DFT results

Co2Rh3Ta3 (Cmmm) by PBEsol => volume per atom 14.1 Å³/atom